Simulation summary

| crystal | symmetry | case | theory | remark | shortest S–Si distance around S (×4) [Å] |
|---|---|---|---|---|---|
| diamond cubic Si | Fd-3m | S on Si's site, neutral | HSE06 | rough, as its electronic state depends on the k-points | 2.45 |